Simulation summary

1. a-HfO2 on a-SiO2, O vacancy (charge 0; 5.5 Å into the amorphous HfO2 from the interface; nearest its centre are Hf at 2.0 Å, Hf at 2.1 Å and Hf at 2.2 Å) in a stack: PBEsol on HSE06 geometries (remark: atoms' shifts narrowly missed their lab check; one small model of the interface) initial-state O 1s BE shift due to the defect for the atom with the higher of 2 distinct values 2.7 Å from its center 0.07 eV, mean defect-induced chemical shift of the oxygen 1s binding energy (initial state, 2 atoms at 2.9 Å from the defect centre) 0.05 eV, initial-state O 1s binding energy shift due to the defect, for a single atom 3.0 Å from the defect centre -0.02 eV, initial-state O 1s binding energy shift due to the defect, for a single atom 3.1 Å from the defect centre 0.01 eV, initial-state O 1s binding energy shift due to the defect, for a single atom 3.2 Å from the defect centre 0.03 eV, mean defect-induced chemical shift of the oxygen 1s binding energy (initial state, 2 atoms at 3.5 Å from the defect centre) 0.01 eV
2. SiO2/4H-SiC (polar faces), O vacancy (charge 0; 1.7 Å into the amorphous SiO2 from the interface at the C face (000-1) of 4H-SiC; nearest its centre are Si at 1.5 Å, Si at 1.5 Å and O at 2.3 Å) in a stack: PBEsol on HSE06 geometries (remark: atoms' shifts narrowly missed their lab check; one small model of the interface) initial-state O 1s binding energy shift due to the defect, for a single atom 3.8 Å from the defect centre 0.07 eV, initial-state O 1s binding energy shift due to the defect, for a single atom 3.9 Å from the defect centre -0.02 eV, initial-state C 1s binding energy shift due to the defect, for a single atom 4.0 Å from the defect centre 0.00 eV
3. (001) silicon with a nitrided SiO2 dielectric, N dangling bond (backed by two Si) with O in place of the N (charge 0; 1.9 Å into the amorphous SiO2 from the interface; nearest its centre are O at 0.0 Å, Si at 1.6 Å and Si at 1.6 Å) in a stack: PBEsol on HSE06 geometries (remark: atoms' shifts narrowly missed their lab check; one small model of the interface) initial-state O 1s binding energy shift due to the defect, for a single atom 3.3 Å from the defect centre -0.20 eV, defect-induced initial-state O 1s binding-energy shift for one atom 3.5 Å from the defect center (lower-valued of 2 site types at that distance) -0.09 eV, initial-state O 1s BE shift due to the defect for the atom with the higher of 2 distinct values 3.5 Å from its center 0.01 eV, initial-state Si 2p binding energy shift due to the defect, for a single atom 3.5 Å from the defect centre 0.07 eV, initial-state Si 2p binding energy shift due to the defect, for a single atom 3.6 Å from the defect centre -0.09 eV, initial-state Si 2p binding energy shift due to the defect, for a single atom 3.7 Å from the defect centre 0.01 eV